Computed values

clean Cu(111) surface, surface Cu atom (bonded to 9 Cu, and to F of the adsorbate; level with the adsorbate-free surface's top heavy atom; one of 3 alike) beside adsorbed atomic F, coverage 1.14 per nm² by PBEsol ΔSCF on r2SCAN+rVV10 geometries (remark: its lab check passed, but had no case like this) => Cu 2p3/2 XPS peak position on a Fermi-referenced binding-energy scale calibrated with one measured line 932.34 eV, Cu 2p3/2 BE shift from the substrate signal -0.47 eV